crystal  system  method  remark  lg(A/s⁻¹) for the forward reaction of the adsorbed reactant, T = 250 °C  lg(k/s⁻¹) for the reaction starting from the adsorbed state, 250 °C
Ru (0001), bare  reaction HfCp(NMe2)3 → Hf(C5H5)(NMe2)2* + NMe2* (HfCp(NMe2)3 = (cyclopentadienyl)tris(dimethylamido)hafnium) at a full inhibitor layer of benzenethiol (bound by PhSH → C6H5S* + ½ H2; 1.9 per nm²), 1.57 nm² cell, gas at 10 Pa  transition-state theory on r²SCAN+rVV10  not checked against measurements; the inhibitors move aside, over an unknown barrier; with estimated vibrations  8.4  -10.9
bare (100) face of TiN  reaction [C5H4N]* + Mo(CO)6 → [C5H4N]Mo(CO)5* + CO at a full inhibitor layer of pyridine (bound by pyridine → C5H4N* + ½ H2; 4.5 per nm²), 1.78 nm² cell, gas at 10 Pa  transition-state theory on r²SCAN+rVV10  not checked against measurements; from a constrained structure, not a true saddle; its electronic state is in doubt; with estimated vibrations  10.6  -40.6